At the the study of a defect (r2SCAN, against HSE06's band edges) level, interstitial H in Cu2ZnGeTe4 (I-4) shows a ΔHf of the defect at EF = E_VBM + Eg/2 in its most favorable growth limit of 1.73 eV.

According to the study of a defect (r2SCAN+rVV10, against HSE06's band edges, with one trapped carrier's self-interaction removed), Mg_i in monoclinic W2NCl9 (P2_1/c) has a ΔHf of the defect at EF = E_VBM + Eg/2 in its most favorable growth limit of -0.40 eV and a ΔEf of the interstitial (EF at mid-gap, μ of the pure element) of -5.20 eV.

According to the study of a defect (r2SCAN, against HSE06's band edges), Sb_Si in tetragonal Ag6SiO4(SO4) (I4_1/amd) has a ΔHf of the defect at EF = E_VBM + Eg/2 in its most favorable growth limit of 1.62 eV and a defect formation energy E_f (most stable site, EF at mid-gap, growth conditions favoring the defect) of 1.62 eV.

At the the study of a defect (r2SCAN, against HSE06's band edges) level, Cl_i in tetragonal Sr4Ti3O10 (I4/mmm) shows a ΔHf of the defect at EF = E_VBM + Eg/2 in its most favorable growth limit of 3.98 eV and a ΔEf of the interstitial (EF at mid-gap, μ of the pure element) of 2.20 eV.